Calculated properties

formula; space group; system; experimental value; functional; remark; E_vac − E_CBM [eV]
SnSSe; Imma; (110) surface, 5.3 Å film; -; LDA; -; 4.8
chalcopyrite CuInSe2(110) surface; -; film thickness 8.2 Å; CuInSe2 (I-42d): electron affinity = 4.58 eV; GGA-PBEsol; -; 4.4
anatase TiO2(100) surface; I4_1/amd; film thickness 3.8 Å; TiO2 (anatase, I41/amd): electron affinity = 4.2 eV; HSE; -; 4.3
B2 CsI(110) surface; -; film thickness 6.4 Å; CsI (Pm-3m): electron affinity = 0.1 eV; r²SCAN; -; 1.0
CdSb(010) surface; Pbca; film thickness 4.1 Å; -; LDA; -; 3.7
SnHgSe2; Cm; 2D slab, 2L; -; HSE06@PBE; -; 4.4
TiAsCl; P3m1; 2D slab, 2L; -; PBE+D3(BJ); doubtful; 4.5
B3 AlP(110) surface; -; film thickness 5.8 Å; -; GGA-PBE; -; 5.2